* elementary step Mo(NH2)I2* → Mo(NH2)I* + I* on β-Mo2N(001) (Mo/N termination): optB88-vdW//rev-vdW-DF2 (remark: this method puts whole depositions too far uphill; the program warned about an electronic state) reaction energy (each species adsorbed separately) -0.47 eV
* aqueous cleavage of the Sn-O bond of Sn(CH3)(OH)2-OSn(OH)2CH3 (a cluster model of a tin-oxo resist) by oxalic acid, explicit solvation by 3 further H2O, 1 mol dm⁻³ etchant, mechanism in which the metal first coordinates the new ligand: ωB97M-V/SMD//B3LYP-D4 (remark: this method missed its lab check; the change with temperature is unreliable; the metal has fewer neighbors than in many solids, so may react far more easily than its film; the metal may hold too few waters; ωB97M-V's barriers on metals are below measured ones; forms with a further bridge, which can be much lower, were left out) Gibbs energy barrier at 80 °C (largest rise from the reactants or any minimum reached first) 33.1 kJ/mol, log10 of the Eyring rate per bond in s⁻¹ (80 °C, 1 mol/L of etchant) 8.0
* monoclinic gallium(III) oxide, complex formed by an O monovacancy and Li on the Ga site, charge-state-specific ground-state geometry: HSE06 hybrid DFT (remark: the supercell may bias an open shell's anisotropy; not checked against measurements) slope of the formation energy with tensile biaxial strain in the (001) plane (charge +1, Fermi level at the valence band top) -79 meV/%, slope of the formation energy with tensile strain under uniaxial stress along [100] (charge +1, Fermi level at the valence band top) -3 meV/%
* surface reaction WO2Cl2* + H* ⟶ WO2Cl* + HCl* on the W(110) slab: RPBE//rev-vdW-DF2 (remark: a pose with a barely broken bond is lower; probably too high; no saddle, and the path may rise further) energy of the proposed path's top above the separately adsorbed reactants 1.85 eV
* epitaxial Ru film lattice-matched in plane to the bare ZrN(100) substrate: DFT (PBEsol) (remark: the same calculation in r2SCAN+rVV10 missed its lab check on wetting; a stack has a lower form in a 2×2 cell) energy per atom to add monolayer 2 from the unstrained bulk metal 0.30 eV, energy per atom to add monolayer 3 from the unstrained bulk metal 0.33 eV
* wurtzite AlN in P63mc, interstitial Co: r2SCAN meta-GGA distance from the Co atom to its nearest neighbour, N (charge +3) 2.03 Å, distance from the Co atom to its nearest neighbour, N (charge +1) 2.06 Å, distance from the Co atom to its nearest neighbour, N (charge 0) 1.88 Å, distance from the Co atom to its nearest neighbour, N (charge -1) 1.95 Å
* TiN(111) + 1 ML O (next-layer N sites) + 1/3 ML H (on O), trimethoxy(propyl)silane adsorbed, supercell area of 0.93 nm²: r²SCAN+rVV10 (remark: includes a surface proton's move) shortest distance from the molecule's O to the surface's H 1.64 Å, net Bader charge of the adsorbed molecule 0.06 e
* heavily Zn-doped GaN (P6₃mc) at a doping level of 9.2×10²⁰ cm⁻³ (2.08% of Ga replaced), periodic charge-neutral doping, pristine r2SCAN lattice constants, SOC not included: LAK on r²SCAN geometries (remark: the same calculation in HSE06 missed its lab check) calculated change in the band gap on doping (between the host-like band edges) -0.061 eV
* thermal ALD of NiSi on Ni/Si-terminated NiSi(111) from Ni(CH2CHCH2)Cp, then SiH4, then H2, doses: 10 Pa for 2 s then 100 Pa for 10 s then 100 Pa for 10 s, with 5 s purges: a mean-field microkinetic model on rev-vdW-DF2 (worse than guessing on published processes) (remark: this model missed its lab check; the model has no sink for the precursor's carbon, so any that stays limits growth; no growth of NiSi, with solid C favoured; that may be false, as this functional puts deposition too far uphill; not yet steady) net Ni growth per cycle (100 °C) 0.00 atoms/nm², net Si growth per cycle (100 °C) 0.00 atoms/nm²
* boron nitride (BN) in F-43m, cubic, three-layer twin on (111), for the two interfaces together: r2SCAN meta-GGA (remark: not checked against measurements) fault energy 188 mJ/m², fault energy before relaxation 203 mJ/m²
* gas-phase dissociation Rh(EtCp)(C2H4)⁺ → Rh(EtCp)⁺ + C2H4: ωB97M-V//ωB97X-D3(BJ) (remark: not checked against measurements) dissociation energy at 0 K 1.61 eV
* the reaction MoOCl4* → MoCl4* + O* on Mo(110) precovered with 7.1 CH3 per nm², 1.12 nm² cell: harmonic transition-state theory on optB88-vdW//rev-vdW-DF2 (remark: the same calculation in rev-vdW-DF2 missed its lab check on clean surfaces' barriers; the barrier may be too high, as the path starts above the reactants' lowest state; the layer rearranges into a higher form than its reference, and a lower one may exist; may be too fast, as any rise to the separated fragments isn't counted) log10 of the reaction probability per collision from the gas (300 °C, if the layer doesn't block it) 0.0